First-principles data

1. Pb2AlTaO6 (R-3): LDA calculated E_gap 2.6 eV
2. monoclinic MgGa2GeN4 (Pm, #6): r²SCAN0 calculated E_gap 3.9 eV
3. orthorhombic HfPb2GeO8 (Cmm2, #35): HSE06 calculated E_gap 1.8 eV
4. tetragonal Au2ZnCl4 (I-4, #82): PBEsol+D3(BJ) calculated E_gap 0.7 eV
5. monoclinic MgB2SeS3 (Cm, #8), +2.25% (100) biaxial strain: PBEsol calculated E_gap 1.7 eV
6. orthorhombic GaSeS (Pmna, #53): HSE06 calculated E_gap 2.2 eV
7. monoclinic CdHg2MgSSe3 (Pm, #6): HSE06 calculated E_gap 1.2 eV
8. orthorhombic Au2In (Cmcm, #63): HSE06 calculated E_gap 0.0 eV